Computed values

compound	case	method	computed band gap [eV]
cristobalite-type boron orthophosphate	(001) in-plane biaxial strain of -2%	PBE	7.3